Within LDA, Al$_2$InGaO$_6$ in #146 ((0001) plane strained biaxially by -2%) is found to have a calculated lowest direct band-gap energy E$_{dir}$ of 2.942 eV.
Within HSE06, BaSrOSe in #123 (pressure: 6 GPa) is found to have a calculated lowest direct band-gap energy E$_{dir}$ of 2.844 eV.